Relaxed structures from a DFT study of atomic Br adsorbed on Si-terminated HfSi(210) (axes b < c < a)

They can include metastable forms and reference structures, such as a clean host or a free molecule. Learned potentials proposed many of the starting structures, and made any amorphous part.

A slab (BrHf24Si24), relaxed in rev-vdW-DF2 with the first 20 atoms held:
49
Lattice="11.48 0 0 -4.7718 9.3161 0 0 0 22.5" pbc="T T F"
Si 0.788 1.233 6
Si 4.815 4.577 6
Si -1.598 5.891 6
Si 2.429 9.235 6
Hf 9.566 1.217 6.156
Hf 3.223 2.393 6.156
Hf 7.18 5.875 6.156
Hf 0.837 7.051 6.156
Hf 6.514 2.595 6.669
Hf 0.172 3.771 6.669
Hf 4.129 7.253 6.669
Hf -2.214 8.428 6.669
Si 4.923 0.411 6.825
Si 8.95 3.754 6.825
Si 2.537 5.069 6.825
Si 6.564 8.412 6.825
Si 2.329 3.303 8.543
Si 7.395 4.618 8.543
Si -0.057 7.961 8.543
Si 5.009 9.276 8.543
Hf -1.647 5.77 8.75
Hf 2.304 9.274 8.746
Hf 0.736 1.117 8.775
Hf 4.689 4.612 8.751
Hf 4.029 1.342 9.245
Hf 9.18 2.484 9.235
Hf 1.643 6.004 9.231
Hf 6.801 7.144 9.242
Si 4.073 7.185 9.348
Si 6.451 2.528 9.354
Si 0.076 3.78 9.42
Si -2.303 8.423 9.354
Hf 2.253 3.339 11.19
Hf 7.378 4.523 11.183
Hf -0.129 8.008 11.183
Hf 4.999 9.187 11.179
Si -2.532 6.736 11.311
Si 2.582 7.981 11.343
Si -0.139 2.083 11.368
Si 4.958 3.324 11.366
Hf 1.597 0.091 11.633
Hf 6.736 1.233 11.615
Hf 4.371 5.905 11.617
Hf -0.814 4.757 11.914
Si 9.031 2.487 12.014
Si 1.655 5.871 12.022
Si 3.993 1.201 12.063
Si 6.674 7.193 12.055
Br -1.009 4.957 14.429

A slab (BrHf24Si24), relaxed in rev-vdW-DF2 with the first 20 atoms held:
49
Lattice="11.48 0 0 -4.7718 9.3161 0 0 0 22.5" pbc="T T F"
Si 0.788 1.233 6
Si 4.815 4.577 6
Si -1.598 5.891 6
Si 2.429 9.235 6
Hf 9.566 1.217 6.156
Hf 3.223 2.393 6.156
Hf 7.18 5.875 6.156
Hf 0.837 7.051 6.156
Hf 6.514 2.595 6.669
Hf 0.172 3.771 6.669
Hf 4.129 7.253 6.669
Hf -2.214 8.428 6.669
Si 4.923 0.411 6.825
Si 8.95 3.754 6.825
Si 2.537 5.069 6.825
Si 6.564 8.412 6.825
Si 2.329 3.303 8.543
Si 7.395 4.618 8.543
Si -0.057 7.961 8.543
Si 5.009 9.276 8.543
Hf 2.304 9.285 8.738
Hf 0.728 1.114 8.773
Hf 4.688 4.606 8.759
Hf -1.651 5.778 8.754
Hf 4.03 1.336 9.244
Hf 9.175 2.483 9.241
Hf 1.643 5.99 9.218
Hf 6.794 7.146 9.249
Si 0.073 3.766 9.341
Si 4.07 7.188 9.341
Si 6.461 2.524 9.408
Si -2.316 8.425 9.351
Hf 2.237 3.341 11.182
Hf 7.337 4.577 11.179
Si 2.526 7.922 11.19
Hf -0.159 8.002 11.172
Hf 4.943 9.199 11.26
Si -0.157 2.098 11.399
Si 4.952 3.317 11.38
Si -2.549 6.755 11.356
Hf 1.584 0.1 11.627
Hf -0.777 4.788 11.608
Hf 4.354 5.904 11.617
Hf 6.783 1.21 11.779
Si 9.059 2.713 11.95
Si 3.991 1.197 12.064
Si 1.619 5.861 12.054
Si 6.635 7.224 12.064
Br 8.24 0.249 13.843

A slab (BrHf24Si24), relaxed in rev-vdW-DF2 with the first 20 atoms held:
49
Lattice="11.48 0 0 -4.7718 9.3161 0 0 0 22.5" pbc="T T F"
Si 0.788 1.233 6
Si 4.815 4.577 6
Si -1.598 5.891 6
Si 2.429 9.235 6
Hf 9.566 1.217 6.156
Hf 3.223 2.393 6.156
Hf 7.18 5.875 6.156
Hf 0.837 7.051 6.156
Hf 6.514 2.595 6.669
Hf 0.172 3.771 6.669
Hf 4.129 7.253 6.669
Hf -2.214 8.428 6.669
Si 4.923 0.411 6.825
Si 8.95 3.754 6.825
Si 2.537 5.069 6.825
Si 6.564 8.412 6.825
Si 2.329 3.303 8.543
Si 7.395 4.618 8.543
Si -0.057 7.961 8.543
Si 5.009 9.276 8.543
Hf -1.638 5.757 8.746
Hf 2.304 9.29 8.724
Hf 0.736 1.103 8.767
Hf 4.685 4.625 8.766
Hf 4.029 1.346 9.244
Hf 9.184 2.485 9.248
Hf 1.642 5.991 9.22
Hf 6.802 7.134 9.242
Si 0.082 3.748 9.349
Si -2.304 8.417 9.335
Si 6.451 2.537 9.357
Si 4.074 7.184 9.385
Hf 2.235 3.354 11.182
Hf 7.393 4.53 11.188
Hf -0.153 8.017 11.171
Si 2.5 7.989 11.19
Si -2.476 6.72 11.303
Hf 4.982 9.154 11.279
Si -0.146 2.056 11.375
Si 4.948 3.355 11.364
Hf 1.614 0.075 11.628
Hf 6.736 1.248 11.62
Hf -0.774 4.729 11.627
Hf 4.366 5.966 11.743
Si 1.595 5.886 12.037
Si 6.809 7.156 12.024
Si 4 1.215 12.068
Si 9.041 2.538 12.059
Br 4.396 7.79 13.825
